First-principles data

bare Ir(111), ordered monolayer of the amine C10H6F17N (R-NH2 → RNH2*, R = 1H,1H,2H,2H-perfluorodecyl), 3.14 molecules per nm², 2 per cell by optB88-vdW on rev-vdW-DF2 geometries (remark: not checked against measurements; noisy by about 0.05 eV) → work function of the bare surface 5.78 eV
(111) face of bare rhodium, ordered monolayer of the phosphonic acid C4H11O3P (R-PO(OH)2 → RPO3H* + ½ H2, R = butyl), grafting density 4.02 molecules/nm², 1 per simulation cell by optB88-vdW on rev-vdW-DF2 geometries (remark: not checked against measurements; noisy by about 0.05 eV) → work function of the bare surface 5.46 eV
bare Ti(0001), ordered monolayer of the carboxylic acid C5H10O2 (R-COOH → RCOO* + ½ H2, R = butyl), 3.85 molecules per nm², 2 per cell by rev-vdW-DF2 (remark: not checked against measurements; r2SCAN+rVV10's magnetism here may be an artefact) → work function of the bare surface 4.58 eV
(100) face of bare copper, ordered monolayer of the thiol C11H25NS (R-SH → RS* + ½ H2, R = 11-aminoundecyl), grafting density 3.94 molecules/nm², 1 per simulation cell by optB88-vdW on rev-vdW-DF2 geometries (remark: not checked against measurements; noisy by about 0.05 eV) → work function of the bare surface 4.87 eV